Computed values

formula; symmetry; system; theory; remark; result
alpha-AlF3; #167; Zn interstitial (Zn_{i}); G0W0@r²SCAN + r²SCAN relaxation energies; "a lower state may be missing; the host's gap may be too narrow; not converged with the cell's size; not checked against measurements"; (1+/0) charge transition level above the VBM 9.35 eV
β-Si3N4; -; H–C defect pair (H_{i}–C_{Si}), ground-state structure at each charge state q; r2SCAN meta-GGA; not checked against measurements; "(1-/3-) charge transition level above the VBM 3.92 eV; d(ET − EV)/dp, -1/-3 level 27 meV/GPa; pressure coefficient of EC − ε(-1/-3) -13 meV/GPa"
GeAsSe; #52; Cl interstitial (Cl_{i}); DD-RSH-CAM; "a lower state may be missing; this method missed its lab check"; "(1+/1-) charge transition level above the VBM 1.49 eV; (1+/1-) charge transition level below the CBM 0.99 eV"
GaN; -; Au on the Ga site (Au_{Ga}), total spin moment of 2 μB in the 0 charge state and 1 μB in the -1 charge state; r2SCAN meta-GGA; this method missed its lab check; "acceptor ionization energy (0/1-) 1.14 eV; (0/1-) charge transition level below the CBM 1.22 eV"
Au_ad on free-standing ML GaSe; -; -; r²SCAN+rVV10 with spin–orbit coupling; such values missed their lab check; "(1+/0) charge transition level above the VBM 0.81 eV; donor ionization energy (1+/0) 1.76 eV; vacuum-aligned ε(+1/0) -5.25 eV; acceptor ionization energy (0/1-) 2.11 eV; (0/1-) charge transition level below the CBM 0.46 eV; vacuum-aligned ε(0/-1) -3.95 eV"
AlAs; -; Pd on the Al site (Pd_{Al}); r²SCAN with HSE06 band edges; less sure for a partly filled d or f shell; "(1+/0) charge transition level above the VBM 0.62 eV; donor ionization energy (1+/0) 1.47 eV; acceptor ionization energy (0/1-) 0.94 eV; (0/1-) charge transition level below the CBM 1.15 eV"
P substitutional at the Sn site of freestanding single-layer 1T-SnS2; -; -; HSE06 hybrid DFT; such values missed their lab check; "(1+/0) charge transition level above the VBM 1.51 eV; donor ionization energy (1+/0) 1.01 eV; vacuum-aligned ε(+1/0) -5.93 eV; acceptor ionization energy (0/1-) 1.85 eV; (0/1-) charge transition level below the CBM 0.67 eV; vacuum-aligned ε(0/-1) -5.59 eV"
AlSb; -; Mo on the Al site (Mo_{Al}); r²SCAN+rVV10 with HSE06 band edges; "spin-orbit coupling matters here, and is left out; less sure for a partly filled d or f shell"; "(1+/0) charge transition level above the VBM 0.82 eV; donor ionization energy (1+/0) 0.94 eV; (0/2-) charge transition level above the VBM 1.31 eV; (0/2-) charge transition level below the CBM 0.45 eV"
substrate-free 1L 2H-WSe2 with one C adatom; -; -; r²SCAN+rVV10; "the same atoms are lower as another defect; such values missed their lab check"; "acceptor ionization energy (0/1-) 1.80 eV; (0/1-) charge transition level below the CBM -0.10 eV; vacuum-aligned ε(0/-1) -3.54 eV"
monoclinic HfO2; #14; missing O atom (v_{O}), ground-state structure at each charge state q; HSE06 hybrid DFT; not checked against measurements; "(2+/1+) charge transition level above the VBM 3.65 eV; d(ET − EV)/dp, +2/+1 level -13 meV/GPa; pressure coefficient of EC − ε(+2/+1) 13 meV/GPa"
GaP; -; C interstitial (C_{i}); r²SCAN with HSE06 band edges; "a lower state may be missing; a charge may not be stable"; "(1-/2-) charge transition level above the VBM 2.21 eV; (1-/2-) charge transition level below the CBM 0.05 eV"
adsorbed F adatom on a free-standing single puckered layer of SnS; -; -; rev-vdW-DF2; such values missed their lab check; "(1+/1-) charge transition level above the VBM 0.48 eV; (1+/1-) charge transition level below the CBM 1.03 eV; vacuum-aligned ε(+1/-1) -4.31 eV"
B-Ta2O5; C2/c; Re on Ta's site; r²SCAN with HSE06 band edges; "spin-orbit coupling matters here, and is left out; less sure for a partly filled d or f shell; a charge may not be stable; the host's gap is unsure"; "(1+/0) charge transition level above the VBM 2.80 eV; donor ionization energy (1+/0) 1.94 eV; acceptor ionization energy (0/1-) 3.04 eV; (0/1-) charge transition level below the CBM 1.70 eV; (1-/2-) charge transition level above the VBM 4.21 eV; (1-/2-) charge transition level below the CBM 0.53 eV"
h-BN; P63/mmc; Pb on B's site; DD-RSH-CAM; "spin-orbit coupling matters here, and is left out; this method missed its lab check"; "(1+/0) charge transition level above the VBM 2.09 eV; donor ionization energy (1+/0) 4.64 eV; acceptor ionization energy (0/1-) 3.01 eV; (0/1-) charge transition level below the CBM 3.72 eV"
Nb on Hf's site beside a vacancy of S in free-standing monolayer 1T-HfS2; -; -; r²SCAN+rVV10 with spin–orbit coupling; such values missed their lab check; "(2+/1+) charge transition level above the VBM 0.68 eV; (2+/1+) charge transition level below the CBM 0.88 eV; vacuum-aligned ε(+2/+1) -5.96 eV; (1+/0) charge transition level above the VBM 1.13 eV; donor ionization energy (1+/0) 0.43 eV; vacuum-aligned ε(+1/0) -5.51 eV"
InSb; -; Ta on the In site (Ta_{In}); r²SCAN+rVV10 with HSE06 band edges; "an unsure finite-size correction; spin-orbit coupling matters here, and is left out; less sure for a partly filled d or f shell; a charge may not be stable; this method missed its lab check"; "(2+/1+) charge transition level above the VBM 0.02 eV; (2+/1+) charge transition level below the CBM 0.34 eV; (1+/0) charge transition level above the VBM 0.22 eV; donor ionization energy (1+/0) 0.14 eV"
polar orthorhombic ZrO2; -; Au on the Zr site (Au_{Zr}); DD-RSH-CAM; "spin-orbit coupling matters here, and is left out; less sure for a partly filled d or f shell"; "(2-/3-) charge transition level above the VBM 3.87 eV; (2-/3-) charge transition level below the CBM 2.60 eV"
O on Se's site beside a vacancy of Se across the layer in free-standing monolayer 2H-MoSe2; -; -; r²SCAN+rVV10; such values missed their lab check; "(1+/0) charge transition level above the VBM -0.16 eV; donor ionization energy (1+/0) 1.73 eV; vacuum-aligned ε(+1/0) -5.74 eV; acceptor ionization energy (0/1-) 1.36 eV; (0/1-) charge transition level below the CBM 0.21 eV; vacuum-aligned ε(0/-1) -4.22 eV"
interstitial platinum within the layer of free-standing single-layer 2H-MoS2; -; -; r²SCAN+rVV10 with spin–orbit coupling; "the same atoms are lower as another defect; such values missed their lab check"; "acceptor ionization energy (0/1-) 1.67 eV; (0/1-) charge transition level below the CBM 0.05 eV; vacuum-aligned ε(0/-1) -4.45 eV"
alpha-Al2O3; #167; Fe on the Al site (Fe_{Al}), total spin moment of 5 μB in the 0 charge state and 4 μB in the -1 charge state; HSE06 hybrid DFT; -; "acceptor ionization energy (0/1-) 4.22 eV; (0/1-) charge transition level below the CBM 3.90 eV"
zinc-blende Si0.5Ge0.5; -; Co interstitial (Co_{i}), alloy with ordered site occupancies, energetically preferred defect structure taken separately for each charge; DD-r²SCAN; "the spin is unsure; not checked against measurements"; "(1+/0) charge transition level above the VBM 0.92 eV; d(ET − EV)/dp, +1/0 level -2 meV/GPa; pressure coefficient of EC − ε(+1/0) -15 meV/GPa"
rhombohedral YOF; R-3m; C on O's site; r²SCAN with HSE06 band edges; the host's gap may be too narrow; "(1-/2-) charge transition level above the VBM 4.29 eV; (1-/2-) charge transition level below the CBM 2.35 eV"
Cu2O; Pn-3m; F on O's site; HSE06 hybrid DFT; "spin-orbit coupling matters here, and is left out; a charge may not be stable; this method missed its lab check"; "(1+/0) charge transition level above the VBM 0.75 eV; donor ionization energy (1+/0) 1.29 eV; acceptor ionization energy (0/1-) 0.76 eV; (0/1-) charge transition level below the CBM 1.27 eV"
2H-MoTe2; -; Ge on the Te site (Ge_{Te}); r²SCAN+rVV10 with HSE06 band edges; a lower state may be missing; "acceptor ionization energy (0/1-) 0.88 eV; (0/1-) charge transition level below the CBM 0.31 eV"
zinc-blende SiC; -; Pt on the C site (Pt_{C}); DD-RSH-CAM; "spin-orbit coupling matters here, and is left out; less sure for a partly filled d or f shell; a charge may not be stable"; "(2+/1+) charge transition level above the VBM 1.97 eV; (2+/1+) charge transition level below the CBM 0.48 eV; (1+/0) charge transition level above the VBM 2.16 eV; donor ionization energy (1+/0) 0.29 eV"
N on O's site in amorphous In-Ga oxide (In:Ga = 3:1); -; at an O site originally bonded to Ga at 1.95 Å, In at 2.14 Å, In at 2.26 Å, In at 2.45 Å; HSE06 hybrid DFT; "a learned potential made the glass; not checked against measurements, and a related check on crystals missed; one site in one model"; (1+/1-) charge transition level above the VBM 1.63 eV
InN; -; B on the N site (B_{N}); r²SCAN with HSE06 band edges + a hydrogenic model with r²SCAN's band mass; "an unsure finite-size correction; this method missed its lab check"; "(2+/1+) charge transition level above the VBM 0.66 eV; (2+/1+) charge transition level below the CBM 0.02 eV; (1+/0) charge transition level above the VBM 0.67 eV; donor ionization energy (1+/0) 0.01 eV"
bixbyite In2O3; Ia-3; Sn on In's site, on the 8a site with 6 O neighbours at a mean 2.18 Å; r²SCAN with HSE06 band edges + a hydrogenic model with r²SCAN's band mass; "the host's gap may be too narrow; this method missed its lab check"; "(1+/0) charge transition level above the VBM 2.58 eV; donor ionization energy (1+/0) 0.03 eV"
A-La2O3; -; Mn on the La site (Mn_{La}), total magnetization (μB): 3 for q = +1, 4 for q = 0, metastable minimum for q = +1; r2SCAN meta-GGA; "one charge is never the lowest (negative U); may be a broken-symmetry spin state; the host itself traps this carrier about as well; this method missed its lab check"; "(1+/0) charge transition level above the VBM 0.99 eV; donor ionization energy (1+/0) 3.24 eV"
ZnTe; F-43m; Ru on Zn's site; DD-RSH-CAM; "spin-orbit coupling matters here, and is left out; less sure for a partly filled d or f shell"; "(1+/0) charge transition level above the VBM 0.53 eV; donor ionization energy (1+/0) 2.28 eV; acceptor ionization energy (0/1-) 1.05 eV; (0/1-) charge transition level below the CBM 1.75 eV"
ordered Sc0.125Al0.875N; #8; C on the Al site (C_{Al}), atomically ordered alloy, substitution at the 2a Wyckoff site, 4 neighbouring N atoms, average site–N distance 1.91 Å; HSE06 hybrid DFT; "a charge may not be stable; the host's gap may be too narrow; this method missed its lab check"; "(1-/2-) charge transition level above the VBM 5.01 eV; (1-/2-) charge transition level below the CBM 0.37 eV; (2-/3-) charge transition level above the VBM 5.19 eV; (2-/3-) charge transition level below the CBM 0.18 eV"
Zn2SnO4; P4122; Sb on Zn's site, on the 4c site with 4 O neighbours at a mean 1.99 Å; DD-RSH-CAM; the host's gap may be too wide; "(3+/1+) charge transition level above the VBM 2.99 eV; (3+/1+) charge transition level below the CBM 1.79 eV"